HfO$_{2}$ (No. 29), complex of an aluminum substitutional on hafnium and a nitrogen substitutional on oxygen (Al$_\text{Hf}$–N$_\text{O}$), charge +1, spin 1/2, on the O site with 3 Hf at a mean 2.10 Å, about C1 symmetry, nucleus: O with 1 N at 1.41 Å and 2 Hf at 2.15 to 2.27 Å, 1.41 Å from the atom with the most spin by HSE (remark: the electron may be partly the host's own) → principal component of A(¹⁷O) with the smallest absolute value 9.11 MHz, intermediate-magnitude principal value of the ¹⁷O hyperfine tensor 12.8 MHz, ¹⁷O principal hyperfine coupling constant (largest in magnitude) -45.3 MHz, core correction A$_{1c}$ to the ¹⁷O Fermi-contact hyperfine coupling 12.7 MHz
MgO, complex of a fluorine substitutional on oxygen and a magnesium monovacancy (F$_\text{O}$–V$_\text{Mg}$), charge +1, spin 1, about Cs symmetry, nucleus: O with 5 Mg at 2.12 to 2.23 Å, with the most spin by HSE (remark: HSE06, which gave the structure, may spread the hole too far) → principal component of A(¹⁷O) with the smallest absolute value 33.0 MHz, intermediate-magnitude principal value of the ¹⁷O hyperfine tensor 34.5 MHz, ¹⁷O principal hyperfine coupling constant (largest in magnitude) -136 MHz, core correction A$_{1c}$ to the ¹⁷O Fermi-contact hyperfine coupling 48.1 MHz